formula, space group, theory, V/N [Å³/atom]
PdRu3, Pmmn, DFT-r2SCAN, 13.8
CuSc3O5, P21/m, DFT-r2SCAN, 12.1